First-principles data

r2SCAN with semicore states run on amorphous Ga-Zn mixed oxide with a molar Ga-to-Zn ratio of 1:1, 90 O atoms, defect-free, melt-quenched sample 4 (remark: such values missed their lab check; a learned potential made the glass) finished: mean absolute ¹⁷O NQCC (C_Q) over all O nuclei = 4.14 MHz, mean absolute ¹⁷O C_Q of the 54 OM3 sites (M = metal) = 5.00 MHz, mean absolute ¹⁷O C_Q of the 36 OM4 sites (M = metal) = 2.84 MHz
r2SCAN with semicore states run on amorphous Ga-Zn mixed oxide with a molar Ga-to-Zn ratio of 5:1, 102 O atoms, defect-free, melt-quenched sample 4 (remark: such values missed their lab check; a learned potential made the glass) finished: mean absolute ¹⁷O NQCC (C_Q) over all O nuclei = 4.78 MHz, mean absolute ¹⁷O C_Q of the 86 OM3 sites (M = metal) = 5.10 MHz, mean absolute ¹⁷O C_Q of the 15 OM4 sites (M = metal) = 2.95 MHz